Computed values

CdTe, phosphorus on the tellurium site (P_Te), site fraction 1/16
functional: GGA-PBE
energy of substitution: 1.46 eV

TiCoSi (P31m), gallium on the silicon site (Ga_Si) (next to 3 Co and 6 Ti), site fraction 1/9
functional: SevenNet-l3i5 (machine-learned potential)
energy of substitution: 1.21 eV

rock-salt ZrC (Fm-3m), tungsten on the zirconium site (W_Zr), site fraction 1/16
functional: GGA-PBEsol
energy of substitution: 1.58 eV

MgZn2O3 (I-4m2), aluminum on the magnesium site (Al_Mg), doped at 1 in 5, biaxially strained by -2.4% in the (001) plane
functional: r²SCAN
energy of substitution: -0.23 eV

thortveitite-type Cd2As2O7, nitrogen on the oxygen site (N_O) (site 2 of 3), site fraction 1/21
functional: GGA-PBE
energy of substitution: 4.38 eV

roquesite (CuInS2), zinc on the copper site (Zn_Cu), site fraction 1/8
functional: GGA-PBE
energy of substitution: 0.04 eV

Ni (Fm-3m), Fe substituting for Ni, 1 in 27
functional: GGA-PBEsol
energy of substitution: -0.41 eV

ordered Cs0.25K0.75Cl (C2/m), barium on the cesium site (Ba_Cs), site fraction 1/4
functional: GGA-PBE
energy of substitution: 0.73 eV

WMoO6 (P4mm), Nb substituting for W, 1 in 4
functional: r²SCAN
remark: doubtful: it includes the strain energy of another functional's geometry
energy of substitution: 0.14 eV

Ga3PAs2 (P3m1), beryllium on the gallium site (Be_Ga) (next to 3 As and 1 P), site fraction 1/12
functional: PET-OMat-S (machine-learned potential)
energy of substitution: 0.37 eV

ordered Cd0.125Zn0.875S (P3m1), lithium on the cadmium site (Li_Cd), site fraction 1/4
functional: GGA-PBE
energy of substitution: -0.23 eV

ordered Zr0.25Ti0.75N (Pm-3m), molybdenum on the zirconium site (Mo_Zr), site fraction 1/4
functional: vdW-DF-cx
remark: doubtful: it includes the strain energy of another functional's geometry
energy of substitution: 2.57 eV

Be4TeO7 (F-43m), antimony on the beryllium site (Sb_Be), site fraction 1/16
functional: GGA-PBE
energy of substitution: 8.17 eV

In3GaP4 (P1), Ti substituting for In (site 3 of 3), 1 in 12
functional: GGA-PBEsol
energy of substitution: 0.01 eV

In2GaP2As (P3m1), Cd substituting for In (site 4 of 4), 1 in 12
functional: PBE+D3(BJ)
remark: doubtful: it includes the strain energy of another functional's geometry
energy of substitution: 0.89 eV

hexagonal antiperovskite LiBa3N, indium on the lithium site (In_Li), site fraction 1/6
functional: r²SCAN
energy of substitution: -1.16 eV

ordered Mg0.6Zn0.4O (C2/m), aluminum on the zinc site (Al_Zn), site fraction 1/6
functional: PET-OMAD-S (machine-learned potential)
energy of substitution: -1.81 eV

ordered TiW0.5Mo0.5Si2 (Pmm2), zirconium on the titanium site (Zr_Ti) (next to 6 Si, 2 Ti and 4 W), site fraction 1/8
functional: MACE-MPA-0 (machine-learned potential)
remark: doubtful: it relaxed to a cell whose proportions differ from the given one's by over 8%
energy of substitution: 0.04 eV

Ti3PtSi4 (Pm), scandium on the titanium site (Sc_Ti) (site 3 of 3), site fraction 1/12
functional: GGA-PBEsol
energy of substitution: 0.00 eV

Cu3Au-type CdPt3, lanthanum on the cadmium site (La_Cd), site fraction 1/8
functional: GGA-PBEsol
remark: doubtful
energy of substitution: -2.26 eV

Y3C2I (P-3m1), phosphorus on the carbon site (P_C), site fraction 1/8
functional: GGA-PBE
energy of substitution: -2.14 eV

Ti2CO (R-3m), P substituting for C, 1 in 7
functional: GGA-PBE
remark: doubtful: it includes the strain energy of another functional's geometry
energy of substitution: 1.98 eV

ordered Na3OBr0.5Cl0.5 (Fm-3m), iodine on the bromine site (I_Br), site fraction 1/4
functional: PET-OMat-S (machine-learned potential)
energy of substitution: 0.73 eV

TaSn2S3Se3, tellurium on the sulfur site (Te_S) (site 1 of 3) in a sheet, site fraction 1/9
functional: GGA-PBE
energy of substitution: 0.61 eV

PbSiC2 (P-4m2), Ge substituting for Si, 1 in 8
functional: LAK
remark: doubtful: it includes the strain energy of another functional's geometry
energy of substitution: 0.96 eV

ordered Sc0.4In0.2Al0.4N (R3m), cobalt on the aluminum site (Co_Al) (site 2 of 2), site fraction 1/8
functional: GGA-PBE
remark: doubtful: it includes the strain energy of another functional's geometry
energy of substitution: 3.17 eV

Hf3CN2 (P-3m1), boron on the nitrogen site (B_N), site fraction 1/8
functional: r²SCAN
remark: doubtful
energy of substitution: 2.33 eV

TaSnS2Se2 (Pm), phosphorus on the selenium site (P_Se) (next to 2 Sn and 1 Ta), site fraction 1/8
functional: LDA
remark: doubtful: it includes the strain energy of another functional's geometry
energy of substitution: 1.39 eV

Hg3Zn3S5Se (P3m1), gallium on the zinc site (Ga_Zn) (site 3 of 3), site fraction 1/9
functional: SevenNet-l3i5 (machine-learned potential)
energy of substitution: 0.39 eV

2H-WS2 (P63/mmc), Nb substituting for W, 1 in 8
functional: MACE-MPA-0 (machine-learned potential)
remark: doubtful: it includes the strain energy of another functional's geometry
energy of substitution: -0.21 eV

WGeSi (I4mm), In substituting for Ge, 1 in 9
functional: GGA-PBEsol
energy of substitution: 1.36 eV

C15 ZrV2 (Fd-3m), Mn substituting for V, 1 in 16
functional: r²SCAN
energy of substitution: -0.90 eV